We ran a collision-limit estimate on ωB97M(2)//PBE0-D3(BJ) with Lindemann falloff on the gas-phase reaction Al(CH3O)I2 → Al(CH3O)I + I (remark: not checked against measurements) and found that its log10 of an upper bound on the rate constant in s⁻¹ (300 °C, in 100 Pa of N2) is -13.8.
We ran a collision-limit estimate on ωB97M(2)//PBE0-D3(BJ) with Lindemann falloff on the gas-phase reaction MoOBr → MoO + Br (remark: not checked against measurements) and found that its log10 of an upper bound on the rate constant in s⁻¹ (300 °C, in 100 Pa of N2) is -27.4.
When the gas-phase reaction ScCl3 → ScCl2 + Cl is calculated with a collision-limit estimate on CCSD(T)//PBE0-D3(BJ) with Lindemann falloff (remark: not checked against measurements), the log10 of an upper bound on the rate constant in s⁻¹ (300 °C, in 100 Pa of N2) is -31.2.
We ran a collision-limit estimate on PBE0-D3(BJ) with Lindemann falloff on the gas-phase reaction W(C6H6)2 → W(C6H6) + C6H6 (remark: not checked against measurements; a ground state's spin is unsure; the products need a change of spin) and found that its log10 of an upper bound on the rate constant in s⁻¹ (300 °C, in 100 Pa of N2) is -15.4.
We ran a collision-limit estimate on ωB97M-V//PBE0-D3(BJ) with Lindemann falloff on the gas-phase reaction CH3C(NH)NH2 → NH2CNH + CH3 (remark: not checked against measurements) and found that its log10 of an upper bound on the rate constant in s⁻¹ (300 °C, in 100 Pa of N2) is -15.8.
We ran a collision-limit estimate on ωB97M-V//PBE0-D3(BJ) with Lindemann falloff on the gas-phase reaction vtms → Si(CH3)2(CHCH2) + CH3 (vtms: vinyltrimethylsilane, SiC5H12) (remark: not checked against measurements) and found that its log10 of an upper bound on the rate constant in s⁻¹ (300 °C, in 100 Pa of N2) is -16.4.
When the gas-phase reaction ZrCp2Cl2 → ZrCpCl2 + Cp is calculated with a collision-limit estimate on PBE0-D3(BJ) with Lindemann falloff (remark: not checked against measurements), the log10 of an upper bound on the rate constant in s⁻¹ (300 °C, in 100 Pa of N2) is -11.8.
When the gas-phase reaction Rh(EtCp)(cod) → Rh(cod) + EtCp (cod: 1,5-cyclooctadiene) is calculated with a collision-limit estimate on r²SCAN-D4//PBE0-D3(BJ) with Lindemann falloff (remark: not checked against measurements), the log10 of an upper bound on the rate constant in s⁻¹ (300 °C, in 100 Pa of N2) is -13.0.